When a surface Rh atom (bonded to 9 Rh, and to Cl and Mo of the adsorbate; 0.2 Å above the adsorbate-free surface's top heavy atom; one of 2 alike) beside intact adsorbed MoCl5 on bare (111)-oriented rhodium surface (coverage 1.01 per nm²) is calculated with r²SCAN+rVV10 (remark: includes a rearrangement of the slab), the shortest Rh–Rh bond length is 2.66 Å, the maximum bond distance r_max(Rh–Rh) is 2.78 Å, the bond length between surface Rh and adsorbate Cl is 2.36 Å and the bond length between surface Rh and adsorbate Mo is 2.84 Å.